Calculated properties

## Li substituted at the W position in non-crystalline W$_{50}$Si$_{20}$N$_{30}$, site-averaged
RPBE on r2SCAN geometries results
remark: not checked against measurements; a learned potential made the glass; only 1 site gave a value; sites were chosen for an easy hop of the host's atom
ΔE$_{a}$ vs W self-diffusion, vacancy hop (barrier difference − binding): -0.91 eV